Calculated properties

crystal & symmetry & theory & remark & formation energy per atom [eV per atom] & measured \\
\hline
Ir$_{2}$S$_{3}$ & Pbcn, No. 60 & HSE06 & doubtful: it includes the strain energy of another functional's geometry & -0.57 & formation enthalpy = -56 kcal/mol (298 K) \\
Th$_{3}$Pt$_{4}$ & R-3, No. 148 & PET-OMat-S (machine-learned potential) & - & -1.22 & - \\
Y$_{2}$AgSn & P4/mmm, No. 123 & HSE06 & - & -0.59 & - \\
Ca$_{2}$LaYGa$_{4}$Si$_{2}$Ge$_{2}$ & C2/m, No. 12 & r²SCAN+SOC & doubtful: it includes the strain energy of another functional's geometry & -0.65 & - \\
Pt$_{3}$S$_{4}$ & Pm-3n, No. 223 & SevenNet-l3i5 (machine-learned potential) & - & -0.22 & - \\
η-Ti$_{4}$Cu$_{2}$O & - & r²SCAN+rVV10 & - & -1.00 & - \\
Mg$_{2}$Sn$_{5}$ & P4/mbm, No. 127 & r2SCAN & doubtful: it includes the strain energy of another functional's geometry & 0.01 & - \\
wurtzite-derived Mg$_{2}$SbN$_{3}$ & Cmc2$_{1}$, No. 36 & PBEsol & - & -0.44 & - \\
FeCu2Co2Pt4 & Cm & r2SCAN & - & -0.16 & - \\
CaCuBi & F-43m, No. 216 & SOGGA & doubtful: it includes the strain energy of another functional's geometry & -0.46 & - \\
EuSeS & Cm, No. 8 & PET-OMat-S (machine-learned potential) & - & -1.34 & - \\
Mg$_{10}$Ag$_{12}$CdPb & C2/m, No. 12 & PBEsol & - & -0.21 & - \\